| Formula | Symmetry | Method | Remark | Conduction-band effective mass [m0] |
|---|---|---|---|---|
| SrCaScVO6 | I-4, no. 82 | LDA+U | doubtful | 1.11 |